DFT results

NiP2Rb2 (Cmcm) | r2SCAN+rVV10 | static dielectric constant: 10.7
C2CaN2S2 (C2/m) | r2SCAN+rVV10 | static dielectric constant: 10.7
BBaHO2 (P21/c) | r2SCAN | static dielectric constant: 8.6
elpasolite-type F6GaK2Na (Fm-3m) | r2SCAN | static dielectric constant: 7.1
BeO6P2 (C2221) | r2SCAN+rVV10 | static dielectric constant: 4.0
ordered BaHf0.5Ti0.5O3 (P4mm) | r2SCAN | static dielectric constant: 45.4 [experiment: BaHf0.5Ti0.5O3 (alloy, cubic perovskite, Pm-3m): static permittivity = 90 (film, approximate, annealed at 700 C)]
Li2CaSnS4 (I-42m) | r2SCAN | static dielectric constant: 12.1
DySCl (Pmmn) | r2SCAN+D4 | static dielectric constant: 10.4
B2MoO8Ti (I-4m2) | r2SCAN | static dielectric constant: 20.1
CuLuS2 (P21/c) | r2SCAN+rVV10 | static dielectric constant: 18.0
P4O10 (R3c) | r2SCAN | static dielectric constant: 2.6
Ge3S2Se (Pnma) | r2SCAN | static dielectric constant: 15.3
BiNbO4 (P-1) | r2SCAN | static dielectric constant: 45.6 [experiment: BiNbO4 (Pnna): static permittivity = 42.7 (ceramic, microwave, with 0.8 wt% V2O5 sintering aid, sintered 960 C)]
CsLuO2 (P63/mmc) | HSE06 | static dielectric constant: 16.8
BiLiSe2 (R-3m) | PBEsol | static dielectric constant: 71.2
ClLiMgS (Pmc21) | r2SCAN | static dielectric constant: 5.5
O7V2Zr (R-3m) | HSE06 | static dielectric constant: 14.7 [experiment: O7V2Zr (Pa-3): static permittivity = 15.8 (ceramic, 298 K, above 10 MHz, excluding ionic relaxation and grain-boundary polarisation)]